Calculated properties

compound, space group, method, result
Ga2TeSe, "R-3m, rhombohedral", revPBE, density of states within about 0.2 eV of the Fermi energy 0.405 states/eV per atom
ZrMoH, "Amm2, orthorhombic", DFT-PBEsol, formation energy per atom -0.15 eV atom⁻¹